Calculated properties

With MACE-MPA-0 (machine-learned potential), we obtain for rhombohedral BAl6As6Sb (space group No. 160) a V/N of 23 Å3/atom.
Calculations on orthorhombic GeZrF6 (space group No. 67) with GGA-PBEsol yield a V/N of 13 Å3/atom.
With rev-vdW-DF2, we obtain for triclinic PdS6Br2 (space group No. 2) (-1% uniaxial strain along [001]) a V/N of 23 Å3/atom.
Calculations on hexagonal AsSeF (space group No. 186) with GGA-PBEsol yield a V/N of 19 Å3/atom.
With HSE06, we obtain for MoCoSi (space group F-43m) a V/N of 14 Å3/atom.
With GGA-PBEsol, we obtain for tetragonal Ir3CoLa2B4C2 (space group No. 134) a V/N of 13 Å3/atom.
With GGA-PBEsol, we obtain for monoclinic HgZnCu4Ge2S2Se6 (space group No. 8) a V/N of 21 Å3/atom.
With r²SCAN, we obtain for orthorhombic Rh2Cu2WNb (space group No. 44) a V/N of 14 Å3/atom.